formula & space group & case & method & WF [eV] \\
\hline
La$_2$PdAu$_3$Ge$_4$ (1 1 2) surface & No. 99 & Au-terminated, with Ge beneath & r2SCAN & 4.01 \\
WCo3 & Pmmn & (100) surface, ending in WCo3 over WCo3 & r2SCAN & 4.84 \\
Ca$_5$Pd$_2$In (1 0 1) surface & No. 140 & Ca-terminated, with Pd beneath & r2SCAN & 2.75 \\
Hf$_2$Ti$_2$C$_3$ (0 0 1) surface & No. 12 & Ti-terminated, with C beneath & r2SCAN & 3.34 \\
Mo$_3$MnGa$_2$C$_2$ (10$\bar{1}$0) surface & No. 156 & terminated by Ga (out of Mo$_2$Ga), with MoMn (out of MoMnGa) and 2 C beneath & r2SCAN & 4.27 \\
BaMg$_6$Ag$_4$ (0001) surface & No. 187 & BaMg$_3$Ag-terminated, with Mg$_3$Ag$_3$ beneath & r2SCAN & 3.06 \\
PtPb$_3$Bi (2 1 0) surface & No. 136 & Pb-terminated, with Pb and 2 Pb beneath & r²SCAN+rVV10 & 3.89 \\
TbAu₂Si₂(101) surface & I4/mmm & terminated by Au over Si & r2SCAN & 4.80 \\